Simulation summary

## OH-terminated amorphous Al2O3 (7.2 OH nm⁻²), F atom (in F5Mo; bonded to Mo; one of 4 alike) of reacted MoF6 (split into F5MoO (with O from the slab, with no bond to the surface) and F (on Al)), coverage 0.90 per nm²
PBEsol ΔSCF on r²SCAN+rVV10 geometries results
remark: not checked against measurements; one small patch, and a learned potential made the glass; the surface is metastable, as it has a lower form; includes a rearrangement of the slab; other products may be lower
F 1s core-level shift with respect to Mo-bound F in gaseous MoF6: -2.65 eV

## (2×2)-O/Ru(0001) (0.25 ML, hcp hollow), F atom (in F3S, which has no bond to the surface; bonded to S; one of 3 alike) of reacted SF6 (split into F3S (with no bond to the surface) and 3 × F (on Ru)), coverage 0.99 per nm²
PBEsol ΔSCF on r²SCAN+rVV10 geometries results
remark: not checked against measurements; other products may be lower; a charge-transfer final state, so the main line may lie higher
F 1s binding energy shift relative to F bonded to S in gas-phase SF6 (work function of the adsorbate-free surface added): -2.59 eV